Simulation summary

DFT-HSE06 gives a (010) slab of ordered Cd0.5Zn0.5O in Cmc21 (6.3 Å thick film) a calculated electronic band gap of 1.64 eV.

DFT-PBEsol gives LaIrSbO in P4/nmm an E_f of -1.75 eV per atom.